First-principles data

With DD-RSH-CAM, we obtain for Pd_Bi in monoclinic BiSbTe3 [P2/m, No. 10] (ordered phase of the alloy) a d_min(Pd–Te), q = -3 of 2.62 angstrom and a Pd displacement from the ideal lattice site, charge state -3 of 1.71 angstrom.